hexagonal HfB₂, +3% strain applied along the [11̄00] axis by HSE06 => N(E) within ~0.2 eV of EF 0.086 states/eV per atom
MgMnSi in P4/nmm, +1.2% uniaxial strain along [001] by MVS => N(E) within ~0.2 eV of EF 0.553 states/eV per atom, spin polarization around the Fermi energy -0.52 %, highest spin moment of any atom 2.857 Bohr magnetons